compound, symmetry, system, functional, result
Zr2PSe2, #186, -, r2SCAN+D4, interlayer sliding barrier 0.94 meV Å⁻²; sliding barrier ΔE_slide (larger value if there are two inequivalent gaps) 0.94 meV Å⁻²
AuCdSb, #216, (210)-oriented surface, DFT (r2SCAN), E_vac − EF 4.37 eV
Hf5Si3N, #193, -, DFT (r2SCAN), magnetization M 0.00 μB per atom
bismuth oxytelluride (Bi2O2Te), #139, -, G₀W₀@r2SCAN, calculated QP gap at the G0W0 level 0.50 eV